DFT results

- bare (111)-oriented copper surface, O atom (bonded to C and Si) of intact adsorbed SiMe(OMe)3, coverage 1.14 per nm²: r2SCAN+rVV10 internuclear distance of the oxygen-carbon bond 1.43 angstrom, internuclear distance of the oxygen-silicon bond 1.63 angstrom, z coordinate relative to the highest non-hydrogen atom of the slab without adsorbate 4.5 angstrom
- α-Al2O3, Hf_Al–Hf_Al center, in its lowest form at each charge: r²SCAN (remark: not checked against measurements) Ω_rel for q = -1 with E_F at the valence-band maximum 25.3 Å³, relaxation volume (charge state -1, electron reservoir at the CBM) 17.3 Å³
- α-cristobalite SiO2(101) surface with 4.9 single silanol groups per nm², band of the Si-O stretch of OH bonded to Si (mixed with the motion of the slab's own bonds; bend of OH bonded to Si; 7 modes per cell) at the reacting site before the step Hf-O-H* + ZrCl4 → Hf-O-ZrCl3* + HCl (earlier: HfCl4 binds at O-H and loses Cl as HCl, then H2O replaces the grafted group's Cl with OH, releasing HCl (three times)), 1.6 nm² cell: r2SCAN+rVV10 (remark: such values missed their lab check in r2SCAN+rVV10) harmonic vibrational frequency (intensity-weighted average) 937 cm^-1, ω_harm (D in place of H) 926 cm^-1
- interstitial oxygen in amorphous InGaZnO4, at a site where it rests at charge 0 as a peroxide ion, with O bonded to Ga at 2.05 Å, and O bonded to In at 2.15 Å, In at 2.21 Å, In at 2.65 Å: r²SCAN (remark: a learned potential made the glass; not checked against measurements, and a related check on crystals missed; a single hole may be bound too weakly; one site in one model; includes a lasting rearrangement of the glass) double acceptor level (−1/−2) below E_c 0.68 eV, double acceptor level (−1/−2) above E_v 0.70 eV
- bixbyite Y2O3, point defect Si_Y, charge +2, spin 1/2, on the Y site with 6 O at a mean 2.28 Å, about C1 symmetry, nucleus: O with 1 Si at 1.68 Å and 3 Y at 2.53 to 2.79 Å, 2.92 Å from the atom with the most spin: r2SCAN on HSE06 geometries (remark: in a test radical the isotropic part was over 25% off the all-electron value) isotropic ¹⁷O HFCC -4.28 MHz, anisotropic ¹⁷O hyperfine coupling constant b (A∥ = a + 2b) -6.35 MHz
- polar o-ZrO2 co-doped on the cation sublattice with Mg (6.25%) and Nb (12.5%), stress-free, one quasi-random Zr26Nb4Mg2O64 cell, uniform polarization reversal through the tetragonal structure: PBEsol (remark: the same calculation in r2SCAN+rVV10 missed its lab check; real films switch at far lower fields) E_c (intrinsic, max. path slope, forward) 7.3 MV/cm, theoretical intrinsic coercivity from the steepest slope of the polarization-reversal path, backward 9.6 MV/cm
- homobilayer of antiparallel GaSe-type GaTe in the AbbA CbbC configuration, sites lettered from the bottom, anions in capitals: LDA (remark: not checked against measurements) E_VBM − E_vac (top side) -4.971 eV, E_CBM − E_vac (top side) -4.126 eV
- amorphous In-Ga-Zn oxide (In:Ga:Zn = 5:1:3), O atom (neighbours Ga at 1.81 Å (which has 3 O), Zn at 1.97 Å (4 O), In at 2.09 Å (6 O); 1.98 Å from the defect) at an O vacancy holding one H (charge -1; as H on metal; the missing O was bonded to 1 In, 1 Ga and 1 Zn; nearest metals Zn at 1.5 Å, In at 2.1 Å, Ga at 2.5 Å, Zn at 3.3 Å and Zn at 3.4 Å): HSE06 on r2SCAN geometries (remark: such values missed their lab check; a learned potential made the glass; it may ionize in a larger cell; metals trap two of the electrons, and in HSE06 such forms are almost never as stable as charge +1) C_Q (e²qQ/h) of ¹⁷O 4.22 MHz, EFG tensor asymmetry 0.46
- SiH2Cl2 adsorbed on Si-terminated PtSi(011) (b < a < c) precovered with 5.1 F nm⁻², 1.58 nm² cell: optB88-vdW//rev-vdW-DF2 (remark: the same calculation in rev-vdW-DF2 missed its lab check on clean surfaces) surface binding energy of the adsorbate, E_b (negative if bound) -0.47 eV, shift in adsorption energy vs. the clean surface (positive if weaker) -0.01 eV
- amorphous In-Ga oxide (In:Ga = 1:5), Ga atom (with a share of the trapped electrons; neighbours O at 1.96, 2.01, 2.02 and 2.11 Å; nearest metal Ga at 2.45 Å; 3.15 Å from the defect) at interstitial H (charge -1; as a hydroxyl; nearest metals Ga at 2.3 Å, Ga at 2.8 Å, Ga at 2.8 Å, Ga at 2.8 Å and Ga at 3.2 Å): r²SCAN (remark: a learned potential made the glass; the structure isn't a minimum in HSE06; metals trap two of the electrons, and in HSE06 such forms are almost never as stable as charge +1) sphere-projected s population difference for the same atom (defective minus defect-free) 0.14
- clean (001) face of HfO2 in the monoclinic phase, O atom (in C5HF6O2; bonded to C, and to Hf of the surface) of reacted hexafluoroacetylacetone (enol) (split into C5HF6O2 (on Hf and O) and H (on O)), coverage 0.95 per nm²: r2SCAN on r2SCAN+rVV10 geometries (remark: the surface is metastable, as it has a lower form; other products may be lower) ground-state Bader charge of O -1.23 e, final-state partial charge on O from Bader analysis, including the charge of the core hole -0.72 e, extra electrons in the adsorbate's Bader volumes with the core hole relative to the ground state (overestimate of charge transfer) 0.26
- a 6-atom Au cluster on bare CoSi2(111), ending in a Si-Co-Si trilayer, lowest form found, unreacted with the surface: RPBE (remark: the same calculation in r2SCAN+rVV10 missed its lab check) energy released per atom when isolated adatoms aggregate into the cluster (positive if exothermic) -0.29 eV, formation energy per atom relative to the bulk metal -0.17 eV, cohesive energy per atom of the adsorbed cluster, including its bonding to the surface, vs. free atoms (positive = bound) 2.63 eV, binding energy relative to separate adsorbed clusters of 4 and 2 atoms (positive if bound) -0.09 eV, binding energy relative to separate adsorbed clusters of 3 and 3 atoms (positive if bound) 0.11 eV